Simulation summary

Q: What does r2SCAN+rVV10 give for the reaction O-H* + Hf(NMe2)4 → O-Hf(NMe2)3* + HNMe2 (Hf(NMe2)4 = tetrakis(dimethylamido)hafnium) at a full inhibitor layer of (3-aminopropyl)triethoxysilane (bound by APTES + H* → SiC7H18NO2* + C2H6O; 1.7 per nm²) on a-HfO2 with a surface OH coverage of 6.7 per nm² (lateral cell area: 1.19 nm²) (remark: not checked against measurements; from a constrained structure, not a true saddle; one patch of a glass that a learned potential made; the true top may be higher)?
A: The transition-state energy (relative to the separated reactants) is 0.60 eV and the activation barrier (from the adsorbed state) is 1.52 eV.